Simulation summary

Crystal & Space group & Case & Theory & Remark & Result \\
\hline
Ca3LaRh4Sn8 & Cm, #8 & - & DFT-r2SCAN & - & DOS near E_F (about ±0.4 eV) 0.388 states/eV per atom; mixing enthalpy with respect to Cmcm CaRhSn2 and Cmcm LaRhSn2 0.783 meV/atom \\
Ti2Ni & Fd-3m, #227 & platinum substituting for nickel (Pt(Ni)), substituted fraction x = 1/8 & r2SCAN+rVV10 & - & DOS near E_F (about ±0.4 eV) 1.165 states/eV per atom \\
Pt4Cu5Al & P-1, #2 & cadmium substituting for copper (Cd(Cu)) (next to 2 Al, 6 Cu and 4 Pt), substituted fraction x = 1/15 & HISS & - & DOS near E_F (about ±0.4 eV) 0.203 states/eV per atom \\
Ba3ZrRu2O9 & P63/mmc, #194 & - & LAK & - & DOS near E_F (about ±0.4 eV) 0.453 states/eV per atom \\
D024 TiPt3 & P63/mmc, #194 & - & HSEsol & - & DOS near E_F (about ±0.4 eV) 0.244 states/eV per atom \\
ordered Sn0.4375Si0.0625Ge0.5 & Cm, #8 & neutral germanium monovacancy (V(Ge)) (site 5 of 8), calculated in a cell of 48 atoms & HSEsol & doubtful: a label or description may not fit the structure that was computed & DOS near E_F (about ±0.4 eV) 0.152 states/eV per atom \\
rock-salt HfC & Fm-3m & F substituting for C, 12.5% F & GAM & - & DOS near E_F (about ±0.4 eV) 0.242 states/eV per atom \\
TaIrCoAl & P4mm, #99 & titanium substituting for tantalum (Ti(Ta)), substituted fraction x = 1/8 & DFT-r2SCAN & - & DOS near E_F (about ±0.4 eV) 0.605 states/eV per atom \\